Calculated properties

compound & space group & method & ΔH$_{f}$ [eV atom⁻¹] \\
\hline
ordered CdTe$_{0.75}$Se$_{0.25}$ & #121 & r2SCANh & -0.66 \\
CaMg$_{2}$Be$_{2}$Mo$_{2}$N$_{6}$ & #164 & r²SCAN & -1.12 \\
TiWTc$_{2}$ & #225 & r²SCAN & -0.45 \\
CaV$_{3}$O$_{4}$ & #51 & r2SCAN+U & -2.37 \\
ordered W$_{2}$Ge$_{0.5}$Si$_{2.5}$ & #51 & r²SCAN & -0.20 \\
PbMgIn$_{4}$Al$_{4}$F$_{30}$ & #2 & r2SCAN+rVV10 & -3.25 \\
Mg$_{2}$VO$_{3}$ & #71 & HSE06 & -2.69 \\
ordered Ba$_{0.5}$Ca$_{0.5}$Be$_{2}$N$_{2}$ & #125 & r²SCAN & -1.21 \\
ordered Mg$_{1.5}$Zn$_{7.5}$GeF$_{20}$ & #1 & r²SCAN & -2.70 \\
Zr2Ti6N7 & Fm-3m & r²SCAN & -1.80 \\
NaLaTa$_{2}$O$_{7}$ & #91 & r²SCAN & -3.21 \\
Hg(NO$_{3}$)$_{2}$ & #137 & r2SCAN+D4 & -0.32 \\
Hf$_{2}$AuB$_{3}$ & #164 & r²SCAN & -0.89 \\
Hf$_{5}$ZrN$_{3}$ & #12 & r²SCAN & -1.35 \\
AcAs & #194 & r²SCAN & -1.59 \\
BiP$_{7}$ & #198 & r²SCAN & 0.03 \\
K$_{2}$NaLa$_{2}$V$_{3}$O$_{12}$ & #15 & r²SCAN & -2.91 \\
Cu2GaAlTe4 & I-4 & r²SCAN & -0.39 \\
Ti$_{2}$Pt$_{3}$AuAl$_{14}$ & #38 & r²SCAN & -0.67 \\
SrBeI$_{4}$ & #14 & r2SCAN+rVV10 & -1.29 \\
UTaN$_{3}$ & #62 & r²SCAN & -1.49 \\
Mg2HfTi2CN4 & R-3m & r²SCAN & -1.46 \\
Ni$_{13}$Pt$_{11}$ & #139 & r²SCAN & -0.12 \\
Bi$_{4}$InTe$_{7}$ & #164 & r2SCAN+rVV10 & -0.28 \\
Ac$_{2}$Si$_{2}$Se$_{7}$ & #14 & r²SCAN & -1.36 \\
Y11Al23Ge2N36 & P1 & r2SCANh & -1.55 \\
Si5O(AsO4)6 & R-3 & LDA & -2.09 \\
Cs$_{2}$Sn$_{2}$O$_{3}$ & #166 & HSE06 & -1.39 \\
V$_{2}$Mo$_{3}$O$_{14}$ & #11 & r²SCAN & -2.20 \\
ordered LiTa$_{0.5}$Nb$_{0.5}$O$_{2}$ & #187 & r²SCAN & -2.60 \\
SrBi2O4 & I4/mmm & r2SCAN+rVV10 & -1.83 \\
BaNbO$_{3}$ & #194 & r²SCAN & -3.08 \\